Computed values

- Ta2WRu (P4/mmm), -1.5% [110] uniaxial strain: DFT (PBEsol) cell volume per atom 15.9 Å³ per atom